{"compound": "M-phase (P21/c) ZrO2 (100) film with 5 layers of metal ions and vacuum on both sides", "system": "uncovered surfaces", "method": "r2SCAN+rVV10", "remark": "the same calculation in HSE06 missed its lab check; the k-mesh can miss a band edge", "depth of the bulk valence band maximum below the higher of the two surface vacuum levels [eV]": 7.78, "bulk-referenced IP of the surface with the lower vacuum energy [eV]": 7.51}